Within r²SCAN+rVV10, a slab model of the antipolar orthorhombic Pbca HfO₂ (210) surface (free-standing, 5 cation layers) (indexed on a 10.0 × 5.2 × 5.0 Å cell, bare) (remark: not checked against measurements) is found to have a mean cation q_Bader (cation layer 1 from the higher-E_vac face) of 2.58 e, a mean cation q_Bader (cation layer 2 from the higher-E_vac face) of 2.65 e, a mean cation q_Bader (cation layer 3 from the higher-E_vac face) of 2.66 e, a mean cation q_Bader (cation layer 4 from the higher-E_vac face) of 2.64 e and a mean cation q_Bader (cation layer 5 from the higher-E_vac face) of 2.58 e.